| compound | symmetry | functional | energy above hull [meV/atom] | cohesive energy [eV/atom] | density [g/cm³] |
|---|---|---|---|---|---|
| KIn5Br6 | C2/m | r²SCAN+rVV10 | 65 | 2.80 | 4.30 |